DFT results

When scandium arsenate (space group P2/c) is calculated with GGA-PBE, the V/N is 10.7 Å³/atom.
We ran r²SCAN on LaAcMo2N6 (space group R3) and found that its net spin moment is 0.00 μB per atom.
When TiOsP (space group P-62m) is calculated with r²SCAN, the V/N is 13.8 Å³/atom.
When TaCo3B2 (space group Cmmm) (treated as non-magnetic) is calculated with GGA-PBE, the bulk modulus B is 287 GPa.
We ran r²SCAN+U on LiMn3O2(BO3) (space group Pm) and found that its net spin moment is 0.00 μB per atom.
We ran r²SCAN on NiVS2 (space group P-3m1) (treated as non-magnetic) and found that its calculated VBM–CBM gap is 0.00 eV.
We ran r²SCAN on TlCuW2O8 (space group P2) and found that its calculated density is 8.72 g/cm^3 and its cohesive energy (E_coh) is 5.47 eV atom⁻¹.
When Li7Ca2CuN4 (space group Imm2) is calculated with r²SCAN, the net spin moment is 0.00 μB per atom.